Simulation summary

monoclinic Ag4TiTe3S (Cm, monoclinic)
functional: PBEsol
remark: without LO-TO splitting
maximum zone-center phonon frequency (no LO-TO splitting): 366 1/cm

orthorhombic AlB2N3 (Imm2, orthorhombic), ε_biax = +2% in the (010) plane
functional: LAK
cell volume per atom: 7.6 Å3/atom